Computed values

K4ScPu3S8 (R-3m); r2SCAN+rVV10; E above hull: 8 meV atom⁻¹; cohesive energy of the solid: 4.71 eV atom⁻¹; D_calc: 4.80 g/cm3; formation energy E_f calculated with spin–orbit coupling (SOC): -1.974 eV atom⁻¹
AlZnCa2 (Amm2); r2SCAN; orbital-resolved DOS at EF for Ca 3d (eV⁻¹ per Ca atom): 0.50; orbital-resolved DOS at EF for Zn 3d (eV⁻¹ per Zn atom): 0.006; orbital-resolved DOS at EF for Al 3p (eV⁻¹ per Al atom): 0.71
KEuPSe4 (P21/m); r2SCAN+rVV10; effective electron mass in the b direction: 0.72 m₀; conduction-band effective mass at 11° from [10−1]: 1.2 m₀; conduction-band effective mass at 5° from [101]: 2.1 m₀
RuLaGe2 (Pnma); r2SCAN; mean net atomic charge of La from Bader analysis: 1.51 e; mean net atomic charge of Ru from Bader analysis: -0.63 e; mean net atomic charge of Ge from Bader analysis: -0.44 e
CoCaH3 (Pm-3m); r2SCAN; electron density-of-states effective mass: 4.7 m₀; NC (300 K): 2.6e+20 per cm³; energy distance to the next-lowest conduction band with the same spin orientation: 1.01 eV; hole effective mass mh*: 13 m₀; valence-band density-of-states effective mass: 39 m₀; effective density of states for holes at T = 300 K: 6e+21 per cm³
AgPtZr (I4mm); r2SCAN; main component Vzz of the EFG tensor at Zr: 1.65 ×10²¹ V/m²; Zr quadrupolar asymmetry parameter ηQ: 0.00; magnitude of the Zr quadrupole coupling constant: 7.01 MHz; highest nuclear quadrupole resonance frequency of zirconium: 2.10 MHz; main component Vzz of the EFG tensor at Ag: -3.75 ×10²¹ V/m²; Ag quadrupolar asymmetry parameter ηQ: 0.00
C22H16Cl4CuS18 (P-1); r2SCAN+rVV10; formation energy from the elements: 0.0 eV atom⁻¹
Rb2LiPO4 (Cmc21); r2SCAN shifted to the HSE06 gap; n (E ∥ a, λ = 589 nm): 1.58; real part of the refractive index for E ∥ b at 589 nm: 1.59; refractive index for 589 nm light polarised parallel to the c-axis: 1.58
Mg2YGe2 (I4/mmm); r2SCAN; shear modulus μ: 25.0 GPa; modulus of elasticity: 66.7 GPa; Poisson's ratio: 0.34; D_calc: 4.49 g/cm3; bulk modulus B: 67.5 GPa; A^U: 1.7
MgSc2V2O8 (C2); r2SCAN+U; slope of Eg versus pressure: -0.6 meV/GPa; theoretical volumetric deformation potential of the energy gap: 0.07 eV; theoretical aV (lowest direct gap): 0.00 eV; d ln μ/d ln V of the magnetic moment μ: 0.23; bulk modulus B: 108 GPa
Pd2CuZn8 (P-1); r2SCAN; hyperbolic bandwidth: 0.00 eV; mean imaginary dielectric constant ε₂ due to interband transitions at wavelengths of 800 to 2500 nm: 33
BaSrYBiO6 (F-43m); r2SCAN shifted to the HSE06 gap; threshold energy for direct absorption of 10 per micrometer: 4.85 eV; absorption coefficient at 589 nm from direct transitions: 0.00 per μm; ideal solar cell efficiency for a 0.5 μm thick absorber with direct absorption only: 0.0 %
bismuth trisulfide (R-3m); r2SCAN+rVV10; main component Vzz of the EFG tensor at Bi: 3.05 ×10²¹ V/m²; Bi quadrupolar asymmetry parameter ηQ: 0.00; magnitude of the Bi quadrupole coupling constant: 31.1 MHz; highest nuclear quadrupole resonance frequency of bismuth: 5.19 MHz
PdRuYSi2 (I-4m2); r2SCAN; R(450 nm): 40 %; R(550 nm): 53 %; R(633 nm): 61 %; R(650 nm): 61 %
Hg3Tl4O2 (C2/m); r2SCAN+rVV10; mean Bader basin volume V_Bader of Hg: 30.8 Å3; mean Bader basin volume V_Bader of Tl: 26.0 Å3; mean Bader basin volume V_Bader of O: 13.8 Å3
ScGaO3 (P63/mmc); r2SCAN; ratio of bulk modulus to shear modulus: 2.19; longitudinal sound velocity: 8.16 km/s; speed of sound (transverse waves): 4.35 km/s; vm: 4.86 km/s; θ_Debye: 650 K; κL,min: 1.9 W/(m K)
Al2PdLa6 (P-62m); r2SCAN; mean Bader basin volume V_Bader of La: 29.2 Å3; mean Bader basin volume V_Bader of Pd: 29.8 Å3; mean Bader basin volume V_Bader of Al: 34.7 Å3
Ag3TlCs2Cl6 (P4/mmm); r2SCAN+rVV10; effective mass of conduction electrons within the a–b plane: 0.40 m₀; electron m* (∥ c): 0.70 m₀
caesium tetrachlorogallate (Pnma); r2SCAN+rVV10; main component Vzz of the EFG tensor at Cs: -3.75 ×10²¹ V/m²; Cs quadrupolar asymmetry parameter ηQ: 0.12; magnitude of the Cs quadrupole coupling constant: 0.311 MHz; highest nuclear quadrupole resonance frequency of cesium: 0.066 MHz; main component Vzz of the EFG tensor at Ga: -0.95 ×10²¹ V/m²; Ga quadrupolar asymmetry parameter ηQ: 0.61
Ga6YCa5 (Immm); r2SCAN; mean net atomic charge of Ca from Bader analysis: 1.30 e; mean net atomic charge of Y from Bader analysis: 1.49 e; mean net atomic charge of Ga from Bader analysis: -1.33 e
Cs2NiPd3F12 (C2/m); r2SCAN+U; formation energy from the elements: -2.0 eV atom⁻¹
Ni2LaSi3 (I4/mmm); r2SCAN (remark: metallic, and in good metals electrons carry most of the heat); ratio of bulk modulus to shear modulus: 1.77; longitudinal sound velocity: 6.09 km/s; speed of sound (transverse waves): 3.45 km/s; vm: 3.84 km/s; θ_Debye: 451 K; κL,min: 1.1 W/(m K)
CoFeAcB2 (I-4m2); r2SCAN; closest Co–B contact distance: 1.99 Å; closest Fe–B contact distance: 1.99 Å; closest Ac–Fe contact distance: 3.21 Å
HgMgLi2I6 (R3); r2SCAN+rVV10; V/N: 33 A^3/atom
GaPt6Cr (P4/mmm); r2SCAN; ωp: 4.60 eV; √⟨v_F²⟩: 3.17 ×10⁵ m/s; interconnect figure of merit ρλ: 8.65 ×10⁻¹⁶ Ω m²; minimum plasma frequency: 4.40 eV; maximum plasma frequency: 4.69 eV; figure of merit ρλ along the optimal transport axis: 8.32 ×10⁻¹⁶ Ω m²
ThGaBaN3 (P21/m); r2SCAN; theoretical band gap: 1.5 eV
Mg2TeSe (R3m); r2SCAN+rVV10; energy separation ΔE to the next valence band: 0.00 eV
ErPbCsBr6 (P312); r2SCAN+rVV10; V/N: 41 A^3/atom
MgAu(SeO3)2 (C2/m); HSE06; theoretical direct gap Eg^dir: 2.34 eV; theoretical fundamental gap including spin–orbit effects: 2.24 eV
ScPdSi (P-62m); r2SCAN; shear modulus μ: 71.9 GPa; modulus of elasticity: 184 GPa; Poisson's ratio: 0.28; D_calc: 6.08 g/cm3; bulk modulus B: 141 GPa; A^U: 0.31
Ba3Bi2CdO9 (P-3m1); r2SCAN; absorption cross section per particle volume (C_abs/V) for a small sphere immersed in water, 400 to 700 nm: 6.4 μm²/μm³; absorption cross section per particle volume (C_abs/V) for a small sphere immersed in water, 700 to 1350 nm: 3.8 μm²/μm³
TiZrLa (P4/nmm); r2SCAN; magnetic moment per atom: 0.0 μB per atom